Computed values

Within r2SCAN on r2SCAN+rVV10 geometries, a surface O atom (bonded to 3 Al, and to Si of the adsorbate; 0.1 Å below the adsorbate-free surface's top heavy atom; one of 3 alike) beside reacted SiH2 (split into Si (on O) and 2 × H (on Al)) on bare α-Al2O3(0001) (coverage 0.73 per nm²) (remark: other products may be lower) is found to have a ground-state Bader charge of O of -1.70 e, a final-state partial charge on O from Bader analysis, including the charge of the core hole of -1.00 e and a full span of initial-state O 1s XPS shifts within the set of like atoms (highest − lowest) of 0.27 eV. Within r2SCAN on r2SCAN+rVV10 geometries, an O atom (bonded to H and O; donating an H bond to O) of intact adsorbed H2O2 on clean a-InGaZnO₄ slab (adsorbate coverage of 0.86 per nm²) (remark: one small patch, and a learned potential made the glass; at best metastable, as a reacted form is lower; less sure, as electrons probably drifted into a level that the hole pulls down) is found to have a final-state partial charge on O from Bader analysis, including the charge of the core hole of -0.41 e and a Bader electrons gained by the adsorbate upon core-hole creation (overestimates the charge transfer) of 0.34. Within r2SCAN on r2SCAN+rVV10 geometries, an O atom (in C13H17HfO; bonded to C and Hf; accepting 2 H bonds from O) of the adsorbed product of the step O-H* + Hf(MeCp)2Me(OMe) → O-Hf(MeCp)2(OMe)* + CH4 on (101) face of alpha-cristobalite SiO₂ carrying 4.9 hydroxyls per square nanometre as single silanols (adsorbate coverage of 0.61 per nm²) (remark: the product may have lower forms) is found to have a ground-state Bader charge of O of -1.23 e, a final-state partial charge on O from Bader analysis, including the charge of the core hole of -0.72 e and a Bader electrons gained by the adsorbate upon core-hole creation (overestimates the charge transfer) of 0.12. Within r²SCAN, Si on Hf's site next to interstitial N in monoclinic HfO2 [P21/c] (charge +1) is found to have a QTAIM charge of a single O atom 3.9 Å away from the defect centre of -1.34 e, a QTAIM charge of a single O atom 4.0 Å away from the defect centre of -1.30 e and a QTAIM charge of a single O atom 4.3 Å away from the defect centre of -1.34 e.